- gaseous CH2FCF3, name: 1,1,1,2-tetrafluoroethane: binary-encounter-Bethe (BEB) theory on Hartree-Fock orbitals with an ωB97M-V threshold (remark: not checked against measurements; its ionization threshold is unsure) 15 eV total electron ionisation (EI) cross-section 0.0688 Å², 20 eV total electron ionisation (EI) cross-section 0.552 Å², 30 eV total electron ionisation (EI) cross-section 2.63 Å², 50 eV total electron ionisation (EI) cross-section 5.30 Å², 70 eV total electron ionisation (EI) cross-section 6.53 Å², 100 eV total electron ionisation (EI) cross-section 7.16 Å²